We ran HSE06 with spin–orbit coupling on the Ge/Zn0.5Mg0.5S0.5Se0.5 heterojunction grown on GaAs(110) and found that its valence band offset of Ge with respect to Zn0.5Mg0.5S0.5Se0.5 is 2.30 eV, its calculated band gap of Ge is 0.711 eV and its calculated band gap of Zn0.5Mg0.5S0.5Se0.5 is 3.23 eV.
We ran a dielectric-dependent hybrid with spin–orbit coupling on the NaNbO3/NaSbO3 heterojunction grown on NdGaO3(001) and found that its valence band offset of NaNbO3 with respect to NaSbO3 is 0.665 eV, its calculated band gap of NaNbO3 is 3.54 eV and its calculated band gap of NaSbO3 is 3.60 eV.
We ran HSE06 with spin–orbit coupling on In0.625Ga0.375As0.5625P0.4375/In0.5Al0.5As0.375P0.625 on InP(001) and found that its valence band offset of In0.625Ga0.375As0.5625P0.4375 with respect to In0.5Al0.5As0.375P0.625 is 0.282 eV and its calculated band gap of In0.625Ga0.375As0.5625P0.4375 is 0.915 eV.
When PbTiO3/CaSnO3 on PbSn0.75Ti0.25O3(001) is calculated with a dielectric-dependent hybrid with spin–orbit coupling, the valence band offset of PbTiO3 with respect to CaSnO3 is 1.87 eV, the calculated band gap of PbTiO3 is 2.30 eV and the calculated band gap of CaSnO3 is 4.61 eV.
When the NaSbO3/AgTaO3 heterojunction grown on SrHf0.25Ti0.75O3(001) is calculated with a dielectric-dependent hybrid with spin–orbit coupling, the valence band offset of NaSbO3 with respect to AgTaO3 is -1.16 eV, the calculated band gap of NaSbO3 is 2.94 eV and the calculated band gap of AgTaO3 is 3.28 eV.
When the AgTaO3/NaSbO3 heterojunction grown on SrTiO3(001) is calculated with a dielectric-dependent hybrid with spin–orbit coupling, the valence band offset of AgTaO3 with respect to NaSbO3 is 1.32 eV, the calculated band gap of AgTaO3 is 3.28 eV and the calculated band gap of NaSbO3 is 3.31 eV.
We ran HSE06 with spin–orbit coupling on the InxGa1−xN (x = 0.125)/AlN heterojunction grown on Al0.3125Ga0.6875N(0001) (remark: this method failed a lab check: barrier for holes) and found that its valence band offset of In0.125Ga0.875N with respect to AlN is 0.767 eV.
We ran a dielectric-dependent hybrid with spin–orbit coupling on AgNbO3/SrSnO3 on GdScO3(001) and found that its valence band offset of AgNbO3 with respect to SrSnO3 is 1.39 eV, its calculated band gap of AgNbO3 is 2.27 eV and its calculated band gap of SrSnO3 is 4.50 eV.
When the β-(InxGa1−x)2O3 (x = 0.125)/β-Al1.25In0.25Ga0.5O3 heterojunction grown on β-In0.25Ga1.75O3(010) is calculated with a dielectric-dependent hybrid with spin–orbit coupling (remark: this method failed a lab check: barrier for holes), the valence band offset of β-In0.25Ga1.75O3 with respect to β-Al1.25In0.25Ga0.5O3 is 0.0886 eV.
When the AlxGa1−xN (x = 0.6875)/AlN heterojunction grown on Al0.47Ga0.53N(10−10) is calculated with HSE06 with spin–orbit coupling (remark: this method failed a lab check: barrier for holes), the valence band offset of Al0.6875Ga0.3125N with respect to AlN is 0.366 eV.
We ran a dielectric-dependent hybrid with spin–orbit coupling on β-Al0.25Ga1.75O3/β-Al1.5Ga0.5O3 on β-Al1.5Ga0.5O3(010) (remark: this method failed a lab check: barrier for holes) and found that its valence band offset of β-Al0.25Ga1.75O3 with respect to β-Al1.5Ga0.5O3 is 0.200 eV.
We ran a dielectric-dependent hybrid with spin–orbit coupling on the CaGeO3/CaTiO3 heterojunction grown on CaTiO3(001) and found that its valence band offset of CaGeO3 with respect to CaTiO3 is -0.353 eV, its calculated band gap of CaGeO3 is 4.17 eV and its calculated band gap of CaTiO3 is 3.92 eV.
When the NaTaO3/AgTaO3 heterojunction grown on SrTiO3(001) is calculated with a dielectric-dependent hybrid with spin–orbit coupling, the valence band offset of NaTaO3 with respect to AgTaO3 is -0.914 eV, the calculated band gap of NaTaO3 is 4.45 eV and the calculated band gap of AgTaO3 is 3.28 eV.
We ran HSE06 with spin–orbit coupling on the InxAl1−xP (x = 0.6875)/ZnxCd1−xS (x = 0.4375) heterojunction grown on Ge(110) and found that its valence band offset of In0.6875Al0.3125P with respect to Zn0.4375Cd0.5625S is 1.01 eV, its calculated band gap of In0.6875Al0.3125P is 2.00 eV and its calculated band gap of Zn0.4375Cd0.5625S is 2.50 eV.
We ran a dielectric-dependent hybrid with spin–orbit coupling on the β-Al0.5In0.25Ga1.25O3/β-(AlxGa1−x)2O3 (x = 0.75) heterojunction grown on β-Al0.75Ga1.25O3(−201) (remark: this method failed a lab check: barrier for holes) and found that its valence band offset of β-Al0.5In0.25Ga1.25O3 with respect to β-Al1.5Ga0.5O3 is 0.606 eV.
We ran a dielectric-dependent hybrid with spin–orbit coupling on the β-AlxIn1−xGaO3 (x = 0.75)/β-Al1.5In0.25Ga0.25O3 heterojunction grown on β-Al1.25Ga0.75O3(010) (remark: this method failed a lab check: barrier for holes) and found that its valence band offset of β-Al0.75In0.25GaO3 with respect to β-Al1.5In0.25Ga0.25O3 is 0.257 eV.
When In0.125Ga0.875N/Al0.6875Ga0.3125N on GaN(0001) is calculated with HSE06 with spin–orbit coupling (remark: this method failed a lab check: barrier for holes), the valence band offset of In0.125Ga0.875N with respect to Al0.6875Ga0.3125N is 0.530 eV.
When the PbTiO3/CaSnO3 heterojunction grown on LaAl0.5Ga0.5O3(001) is calculated with a dielectric-dependent hybrid with spin–orbit coupling, the valence band offset of PbTiO3 with respect to CaSnO3 is 2.10 eV, the calculated band gap of PbTiO3 is 2.24 eV and the calculated band gap of CaSnO3 is 5.40 eV.
We ran HSE06 with spin–orbit coupling on the ZnxMg1−xSe (x = 0.75)/AlP heterojunction grown on GaAs0.6875P0.3125(110) and found that its valence band offset of Zn0.75Mg0.25Se with respect to AlP is -0.214 eV, its calculated band gap of Zn0.75Mg0.25Se is 2.54 eV and its calculated band gap of AlP is 2.12 eV.
We ran a dielectric-dependent hybrid with spin–orbit coupling on the YInO3/AgTaxNb1−xO3 (x = 0.5) heterojunction grown on YInO3(001) and found that its valence band offset of YInO3 with respect to AgTa0.5Nb0.5O3 is -0.572 eV, its calculated band gap of YInO3 is 4.80 eV and its calculated band gap of AgTa0.5Nb0.5O3 is 2.65 eV.
When the GaN/AlxGa1−xN (x = 0.25) heterojunction grown on GaN(0001) is calculated with HSE06 with spin–orbit coupling (remark: this method failed a lab check: barrier for holes), the valence band offset of GaN with respect to Al0.25Ga0.75N is 0.182 eV.
We ran a dielectric-dependent hybrid with spin–orbit coupling on the AgNbO3/NaNbO3 heterojunction grown on SrTiO3(001) and found that its valence band offset of AgNbO3 with respect to NaNbO3 is 1.01 eV, its calculated band gap of AgNbO3 is 2.18 eV and its calculated band gap of NaNbO3 is 3.48 eV.
When the SrGeO3/CaZrO3 heterojunction grown on SrTiO3(001) is calculated with a dielectric-dependent hybrid with spin–orbit coupling, the valence band offset of SrGeO3 with respect to CaZrO3 is 0.330 eV, the calculated band gap of SrGeO3 is 2.21 eV and the calculated band gap of CaZrO3 is 6.23 eV.
When the CaxPb1−xTiO3 (x = 0.5)/NaTaxSb1−xO3 (x = 0.25) heterojunction grown on CaTiO3(001) is calculated with a dielectric-dependent hybrid with spin–orbit coupling, the valence band offset of Ca0.5Pb0.5TiO3 with respect to NaTa0.25Sb0.75O3 is 2.44 eV, the calculated band gap of Ca0.5Pb0.5TiO3 is 2.12 eV and the calculated band gap of NaTa0.25Sb0.75O3 is 4.85 eV.